At the r2SCAN+rVV10 level, a gain peak (mostly the O-H stretch of OH bonded to Si) in the infrared difference spectrum (after less before, reacting groups only, field normal to the surface, 20 cm-1 line width) of the step Sn-O-H* + HfCl4 → Sn-O-HfCl3* + HCl (earlier: SnCl4 binds at O-H and loses Cl as HCl, then H2O replaces the grafted group's Cl with OH, releasing HCl (three times)) on α-cristobalite SiO2(101) with 4.9 single silanols per nm² (1.6 nm² cell) (remark: such values missed their lab check in r2SCAN+rVV10; the product may have lower forms) shows a harmonic frequency ω of 3824 1/cm.